Computed values

According to rev-vdW-DF2, an ordered monolayer of the sulfonic acid C10H5F17O3S (R-SO3H → RSO3* + ½ H2, R = 1H,1H,2H,2H-perfluorodecyl) on clean Mo(110) single-crystal surface (packing density 2.86 molecules/nm², 1 per supercell) (remark: this kind of calculation missed its lab check; such tilts were far too large) has a chain tilt angle from the surface normal of 48 degrees.
According to rev-vdW-DF2, an ordered monolayer of the alcohol C10H5F17O (R-OH → RO* + H*, R = 1H,1H,2H,2H-perfluorodecyl, H* on a surface anion) on bare tetragonal SrTiO3(001), TiO2-ended (packing density 3.3 molecules/nm², 1 per supercell) (remark: this kind of calculation missed its lab check; such tilts were far too large) has a chain tilt angle from the surface normal of 41 degrees.
At the rev-vdW-DF2 level, an ordered monolayer of the alcohol C4H10O (R-OH → RO* + H*, R = butyl, H* on a surface anion) on bare monoclinic ZrO2(001) (3.73 molecules per nm², 1 per cell) (remark: this kind of calculation missed its lab check; such tilts were far too large) shows a chain tilt angle from the surface normal of 63 degrees.